Simulation summary

DFT-PBEsol gives Zn substituting for Al (site 1 of 2) in GaAl4N2P3 in I-4m2 (1 in 20) a calculated gap between filled and empty levels of 0.000 eV.
DFT (LDA) predicts that substitutional nitrogen on the carbon site (N_C) in V4C2PS in P-6m2 (1 in every 8 substituted) has a density of states within about 0.4 eV of the Fermi level of 0.647 states/eV per atom.
DFT (LDA) predicts that a sheet of Sc2Se3 in R-3m (2 layers) has an ionization energy of 6.43 eV.
DFT-HSE06 predicts that a (110)-oriented surface of ZnO (zinc oxide) in I4cm (4.5 Å thick film) has a mean distance to the nearest neighbour of 1.897 Å, a distance between the film's outermost nuclei of 2.830 Å and a shortest distance between two atoms of 1.847 Å.
AM05 gives substitutional gold on the magnesium site (Au_Mg) in Li2MgBr4 in Cmmm (1 in every 8 substituted) a net spin moment of the cell of 1 μB and a largest spin moment on one atom of 0.362 μB.
WC gives substitutional sodium on the cadmium site (Na_Cd) in CdO (cadmium oxide) in Fm-3m (Na doping level: 12.5%) a density of states within about 0.4 eV of the Fermi level of 0.548 states/eV per atom.
DFT-PBEsol predicts that neutral oxygen at an interstitial site (O_i) in RbNaSe in P4/nmm (24-atom supercell, referenced to the pure elements) has a formation energy of -1.03 eV.
When undoped TaNO (P21/c) is measured, the band gap is 2.4 eV. r²SCAN+rVV10 predicts that Cu substituting for Ta in β-TaNO in P21/c (1 in 8) has a calculated widest gap near the Fermi level of 0.945 eV and a calculated gap between filled and empty levels of 0.289 eV.
DFT-PBEsol predicts that TaMn2Ge (110) in Fm-3m (8.3 Å thick film) has a magnetic moment of 0.50 μB per atom.
GFN1-xTB (tight binding) gives a neutral titanium-on-molybdenum antisite (Ti_Mo) (next to 5 S and 1 Se) in TiMoS2Se2 in Pm (24-site supercell) a density of states within about 0.4 eV of the Fermi level of 0.685 states/eV per atom.
DFT-PBEsol gives a neutral yttrium-on-zinc antisite (Y_Zn) in LaYRu2Zn in Imm2 (30-atom supercell, referenced to the pure elements) a formation energy of 0.44 eV.
BEEF-vdW predicts that CoAg in R-3m has a density of states within about 0.4 eV of the Fermi level of 1.020 states/eV per atom, a spin polarisation near the Fermi level of -73.36 % and a largest spin moment on one atom of 1.743 μB.